First-principles data

Q: What does r²SCAN give for LiPbCl3 [Pm, No. 6]?
A: The formation energy is -1.62 eV per atom.

Task: estimate the HSE06 result for EuIrCuZn [R3m, No. 160].
Answer: formation energy -0.24 eV per atom

Q: What does PBEsol give for MgAgInSn [P3m1, No. 156]?
A: The formation energy is -0.05 eV per atom.

Task: estimate the r²SCAN result for IrPtAl4 [C2/m].
Answer: formation energy -0.78 eV per atom

Task: estimate the MACE-MPA-0 (machine-learned potential) result for BaSr2SnN [P4/mmm, No. 123].
Answer: formation energy -0.58 eV per atom

Q: What does TPSS give for ScY2P [R-3m, No. 166]?
A: The formation energy is -0.68 eV per atom.

Task: estimate the PET-MAD-S 1.6 (machine-learned potential) result for YRhH6 [R-3m, No. 166].
Answer: formation energy -0.39 eV per atom

Q: What does r²SCAN give for Hg3PI3 [Pm, No. 6]?
A: The formation energy is -0.35 eV per atom.